Task: estimate the hybrid DFT (HSE06) result for the $\mathrm{Pd_{i}}$ defect in diamond cubic silicon (space group Fd$\bar{3}$m) (ground-state configuration in each charge state).
Answer: isotropic principal value of the elastic dipole (positive if it expands the crystal) (charge 0) 4.9 eV